Task: estimate the r2SCAN+rVV10 result for a surface Ru atom (bonded to 9 Ru, and to Cl of the adsorbate; level with the adsorbate-free surface's top heavy atom; one of 6 alike) beside reacted InCl3 (split into ClIn (on Ru) and 2 × Cl (on Ru)) on clean (0001) surface of ruthenium (at a coverage of 0.99/nm²) (remark: other products may be lower).
Answer: shortest bond length Ru-Ru 2.58 Å, longest bond length Ru-Ru 2.73 Å and bond length Ru-Cl (to the adsorbate) 2.46 Å